{"formula": "zincblende indium phosphide", "case": "antimony interstitial migration, path: the lowest for long-range travel, charge +3", "xc": "HSE06", "remark": "a rival form or path lies close; the same calculation in r2SCAN missed its lab check", "ΔV_m (> 0 if the migration barrier rises under compression) [Å3]": -2.9, "biaxial strain sensitivity of the activation energy for migration, (001) plane, tension positive, signed minimum over orientations [meV/%]": -7, "strain derivative of the migration barrier for biaxial strain in the (001) plane (tensile positive), maximum over orientations [meV/%]": 49, "smallest signed change in migration barrier per unit tensile strain over all orientations, uniaxial stress along [110] [meV/%]": -43, "highest change in migration barrier per unit tensile strain over all orientations, uniaxial stress along [110] [meV/%]": 55}